Computed values

[HSE06 hybrid DFT] Aurivillius-phase strontium bismuth tantalate (No. 36), Ta-site Fe (Fe_Ta): dNN(Fe–O) at q = +2 = 1.77 Å, distance of the Fe atom from the lattice site, charge +2 = 0.39 Å, dNN(Fe–O) at q = -1 = 1.73 Å, distance of the Fe atom from the lattice site, charge -1 = 0.08 Å, dNN(Fe–O) at q = -2 = 1.90 Å, distance of the Fe atom from the lattice site, charge -2 = 0.06 Å